Simulation summary

At the r²SCAN level, Ni2In-type MnCoGe (+0.8% biaxial strain in the (10-10) plane) (remark: without LO-TO splitting) shows an ω_max(Γ) of 290 1/cm.
According to PET-MAD-S 1.6 (machine-learned potential), Cd₂SnGeN₄ in No. 82 (on the lattice of Zn2SnGeN4) (remark: without LO-TO splitting) has an ω_max(Γ) of 869 1/cm.
At the r²SCAN level, ScAu₄Al intermetallic in No. 216 (remark: without LO-TO splitting) shows an ω_max(Γ) of 247 1/cm.
According to r²SCAN, InGaSe2 in R3m (remark: without LO-TO splitting) has an ω_max(Γ) of 207 1/cm.